According to r²SCAN, ZnIn2SnP4 (space group I-42m) has a computed VBM–CBM gap of 1.07 eV.
According to HSE06, Ba2InO (space group Cmcm) has a computed VBM–CBM gap of 0.00 eV.
At the r²SCAN level, YPt8 (space group I4/mmm) shows a computed VBM–CBM gap of 0.00 eV.
At the HSE06 level, spinel Dy2CdS4 (remark: 4f levels left out) shows a computed VBM–CBM gap of 2.03 eV. As measured, it has a band gap of 2.5 eV (spinel, another study gives 1.20 eV).